Computed values

| Compound | System | Functional | Remark | ⁷¹Ga quadrupole coupling C_Q (eQV_zz/h) [MHz] | EFG asymmetry parameter η |
|---|---|---|---|---|---|
| reduced-density amorphous InGaZnO₄ (ρ = 5.53 g cm⁻³) | Ga atom (bonded to 4 O at 1.81 to 1.88 Å) (the higher in coupling of 2 such), quenched sample no. 8, free of defects | DFT-r2SCAN | such values missed their lab check; a learned potential made the glass | 19.0 | 0.39 |